DFT results

1. Cd2SSe (P3m1), (11-20) surface, 4.3 Å film: PBEsol+D3(BJ) conduction band minimum below the vacuum level 3.83 eV
2. GeCrTe3 (R-3), sheet, 2 layers: PBE+D3(BJ) calculated energy gap 0.25 eV [experiment: bulk GeCrTe3 (R-3): band gap 0.6 eV (indirect, approximate)]
3. W4S5Se3 (P3m1), Nb_W (site 4 of 4), 1 in 12: MACE-MPA-0 (machine-learned potential) (remark: doubtful: it includes the strain energy of another functional's geometry) ΔE_sub -0.62 eV
4. AlGaIn2Sb4 (P1), Hg_Ga, 1 in 4: r²SCAN+SOC (remark: doubtful: it includes the strain energy of another functional's geometry) ΔE_sub 0.77 eV
5. NbCrC2 (P-6m2), (11-20) surface, 7.3 Å film: PET-MAD-S 1.6 (machine-learned potential) surface energy 2.92 J m-2
6. r-BN (R3m), sheet, 1 layer: r²SCAN+rVV10 ΔH_f -1.35 eV/atom
7. MgCdS2 (P4/mmm): r2SCAN mean atomic volume 19.1 Å³ per atom
8. SnSb2Te4 (R-3m), Bi_Te (6-fold site), 1 in 16: rev-vdW-DF2 lattice parameter a 4.356 Å, length of lattice vector c 41.31 Å, average distance from the dopant site to its 6 nearest neighbors 3.148 Å, volumetric strain based on volume per atom -0.855 %
9. SbSBr (Pnma), neutral Br_i, 24-atom cell: PBE+D3(BJ) largest displacement magnitude among host-lattice atoms 0.890 Å
10. Ge2Si3 (C2/m), (100) surface, 5.7 Å film, hydrogen-capped: PBE E_vac − E_VBM 4.93 eV
11. Al3AsSb2 (Imm2), (010) surface, 12.7 Å film: r2SCAN mean distance to the closest neighbouring atom 2.532 Å, separation of the film's two opposite outermost atomic planes 11.12 Å, minimum interatomic distance 2.436 Å
12. orthorhombic MnP (Pnma), (001) surface, 5.8 Å film: PBE magnetization M 1.03 μ_B/atom
13. AlGaN2 (R3m), (11-20) surface, 9.5 Å film: WC conduction band minimum below the vacuum level 3.77 eV
14. alpha-quartz GeO2 (P3_121), (0001) surface, 9.4 Å film: PBEsol+D3 E_vac − E_VBM 8.00 eV
15. In2PAs (P3m1): PBE mean atomic volume 27.8 Å³ per atom
16. SiGe (Pmma), (001) surface, 11.0 Å film, hydrogen-capped: HSE06@PBE E_vac − E_VBM 5.09 eV
17. rhombohedral Bi (R-3m), (11-20) surface, 13.6 Å film: PBEsol electronic density of states near the Fermi level (within about 0.2 eV) 0.313 states/eV per atom
18. Mo6W (C2/m), (110) surface, 8.7 Å film: revPBE electronic density of states near the Fermi level (within about 0.2 eV) 0.952 states/eV per atom
19. MoWGe2Si2 (Amm2): r²SCAN+SOC electronic density of states near the Fermi level (within about 0.4 eV) 0.148 states/eV per atom
20. Rb2ClF (P4/mmm): LAK average electron effective mass 0.47 m_0
21. monoclinic TaLaO4, neutral Vac_Ta, 24-atom cell: PBE net magnetic moment of the simulation cell (spin only) 1 μ_B, max. atomic spin moment m_s 0.332 μ_B
22. NbSiC2 (R3m), (11-20) surface, 4.8 Å film: r²SCAN+rVV10 (remark: doubtful: it includes the strain energy of another functional's geometry) surface energy 2.10 J m-2
23. Pb3CuZr5 (P6_3/mcm), Ni_Cu, 1 in 4: PBEsol (remark: doubtful: it includes the strain energy of another functional's geometry) ΔE_sub -0.27 eV
24. Pt3TiSi4 (Pm), neutral Vac_Si (site 3 of 4), 32-atom cell, from the pure elements: rev-vdW-DF2 (remark: doubtful: it includes the strain energy of another functional's geometry) defect formation energy 1.90 eV
25. rock-salt BaSe (Fm-3m), (001) surface, 13.3 Å film: r²SCAN+D3(BJ) E_vac − E_VBM 4.40 eV [experiment: BaSe (cubic, Fm-3m): ionisation energy 4.7 eV (298 K, photoelectric threshold)]
26. In2NSb (R3m), (11-20) surface, 5.8 Å film: r2SCAN (remark: doubtful) work function 4.58 eV
27. MoTaSe4 (P-6m2), Bi_Ta, 1 in 4: rev-vdW-DF2 lattice parameter a 3.441 Å, length of lattice vector c 12.98 Å, average distance from the dopant site to its 6 nearest neighbors 2.808 Å, volumetric strain based on volume per atom 4.085 %
28. ZrSiO4 (I41/amd), (110) surface, 4.7 Å film: PBE E_vac − E_VBM 7.77 eV
29. BaFe2PAs (I4mm), (100) surface, 5.8 Å film: PBEsol (remark: doubtful) mean distance to the closest neighbouring atom 2.406 Å, separation of the film's two opposite outermost atomic planes 4.325 Å, minimum interatomic distance 2.105 Å
30. MoTiC (I-4m2): r2SCAN ΔH_f -0.47 eV/atom
31. Li2CSe3 (P6_3/mcm): r2SCAN electronic density of states near the Fermi level (within about 0.4 eV) 0.122 states/eV per atom
32. AlNiMn (P6_3/mmc), (11-20) surface, 4.1 Å film: LDA (remark: doubtful: it includes the strain energy of another functional's geometry) surface energy 2.43 J m-2